Calculated properties

RbMgI3 (P63/mmc) | r2SCAN+rVV10 | cell volume per atom 39.1 Å³/atom
WO3 (Cmcm) | r2SCAN+D4 | electron DOS mass 1.06 m0 | smallest splitting between the lowest and next conduction bands near the conduction band minimum 0.16 eV | electron effective mass in the lightest direction 0.20 m0 | CB to CB+1 separation ΔE at the CBM k-point 0.20 eV | hole DOS mass 5.72 m0 | minimum splitting between the top two valence bands near the VBM 0.00 eV [measured: WO3 (P21/c): electron mass = 0.9 m_e (298 K, approximate value)]
Li2As (Pnma) | r²SCAN | formation energy from the elements -0.66 eV per atom
BeAs2O6 (P-31m) | r²SCAN | cell volume per atom 8.8 Å³/atom